Compound	Space group	Theory	Density of states within about 0.2 eV of the Fermi energy [states/eV per atom]
BaSr2Ca4	P3m1	r2SCAN meta-GGA	1.220